Crystal & Case & Method & Remark & Result \\
\hline
a free-standing (101) film of 5 cation layers cut from non-polar orthorhombic (Pbcn) ZrO2 & indexed on a 5.0 × 5.6 × 5.2 Å cell, bare & HSE06 on r2SCAN+rVV10 geometries & not checked against measurements; the Pbcn crystal isn't quite a minimum; it may have no barrier to the lower form; only metastable & surface energy (mean of both faces) 1.51 J/m²; magnitude of the difference between its faces' vacuum levels 0.41 eV \\
free-standing HfO2 slab (parent phase: antipolar orthorhombic Pbca, orientation: (001), cation layers: 6) & indices based on a 10.0 × 5.2 × 5.0 Å unit cell, -1.5% in-plane biaxial strain, no adsorbates & PBEsol on r2SCAN+rVV10 geometries & not checked against measurements; it may have no barrier to the lower form; only metastable & surface energy (mean of both faces, relative to the equally strained crystal) 1.81 J/m²; energy relative to the bulk monoclinic (P21/c) phase without strain 542.1 meV per cation; magnitude of the difference between its faces' vacuum levels 0.00 eV \\
free-standing Hf0.5Zr0.5O2 slab (parent phase: antipolar orthorhombic Pbca, orientation: (010), cation layers: 6) & uncapped, strained +1.5% along both in-plane axes, Hf and Zr each occupying every other cation plane, face indexed on a 10.0 × 5.2 × 5.1 Å lattice & PBEsol on r2SCAN+rVV10 geometries & not checked against measurements; it may have no barrier to the lower form; only metastable & surface energy (mean of both faces, relative to the equally strained crystal) 1.55 J/m²; energy relative to the bulk monoclinic (P21/c) phase without strain 482.7 meV per cation; magnitude of the difference between its faces' vacuum levels 0.03 eV \\